Calculated properties

Within optB86b-vdW, Tl4Hg3F4 (Pmm2) is found to have a formation energy of -1.26 eV per atom. Within r2SCAN+rVV10, Li2Sb (Cmcm) is found to have a formation energy of -0.61 eV per atom. CsBa2LaO4 (Cmmm) was studied in r2SCAN, where its formation energy equals -2.77 eV per atom. YThS2 (P4/mmm) was studied in r2SCAN, where its formation energy equals -2.12 eV per atom. Within r2SCAN, Mg4Rh7As6 (Im-3m) is found to have a formation energy of -0.70 eV per atom. Within r2SCAN+rVV10, Pb2OF2 (Ibam) is found to have a formation energy of -2.01 eV per atom. Within PBE, Sr5Ag6Te2 (R-3m) is found to have a formation energy of -0.72 eV per atom. NaLu2CuO4 (P-3m1) was studied in r2SCAN, where its formation energy equals -2.81 eV per atom. CsCrH3 (I4/mcm) was studied in r2SCAN+rVV10, where its formation energy equals -0.07 eV per atom. cryolite-type Na3LuF6 (P2_1/c) was studied in r2SCAN, where its formation energy equals -3.51 eV per atom. Ho2CBi (P6_3/mmc) was studied in r2SCAN, where its formation energy equals -0.76 eV per atom. Within HSE06, RbCu3S2 (C2/m) is found to have a formation energy of -0.60 eV per atom. Ta2MoFe (Fm-3m) was studied in r2SCAN, where its formation energy equals -0.09 eV per atom. RbAgBi3 (I4mm) was studied in r2SCAN, where its formation energy equals -0.15 eV per atom. CsRb2 (P63/mmc) was studied in r2SCAN, where its formation energy equals 0.01 eV per atom. Within r2SCAN, SnVS2 (P6_3/mmc) is found to have a formation energy of -0.83 eV per atom. NiAs2O6 (P-31m) was studied in r2SCAN+U, where its formation energy equals -1.42 eV per atom. CuBe (Pm-3m) was studied in r2SCAN, where its formation energy equals -0.12 eV per atom. bismuth disulfide (C2/m) was studied in r2SCAN+rVV10, where its formation energy equals -0.37 eV per atom. Within optB86b-vdW, In2S2Br (C2/m) is found to have a formation energy of -0.61 eV per atom. Within r2SCAN, ZnBeSi2O6 (C2) is found to have a formation energy of -2.72 eV per atom. Bi2InAlSe6 (R3m) was studied in r2SCAN+rVV10, where its formation energy equals -0.58 eV per atom. Ca2Ru2Si (Immm) was studied in r2SCAN, where its formation energy equals -0.33 eV per atom. Within r2SCAN+rVV10, thallous perrhenate (Pnma) is found to have a formation energy of -1.65 eV per atom. SrAc2Te2Se (Immm) was studied in r2SCAN+rVV10, where its formation energy equals -1.94 eV per atom. Within r2SCAN, SrB2O3F2 (P321) is found to have a formation energy of -3.16 eV per atom. Within r2SCAN+rVV10, Tl2GeI4 (P2_12_12) is found to have a formation energy of -0.52 eV per atom. LiCuCl2 (R-3m) was studied in r2SCAN, where its formation energy equals -1.27 eV per atom. Within r2SCAN, BiTaO4 (C2/c) is found to have a formation energy of -2.39 eV per atom. Within HSE06, GaAlSb2 (I-42d) is found to have a formation energy of -0.27 eV per atom. rock-salt zinc monoxide was studied in HSE06, where its formation energy equals -1.41 eV per atom. Measurements on ZnO (P63mc) find a formation enthalpy of -84.4 kcal/mol, or -1.83 eV/atom (298 K). Ti2CBr2 (P-3m1) was studied in r2SCAN+rVV10, where its formation energy equals -1.28 eV per atom.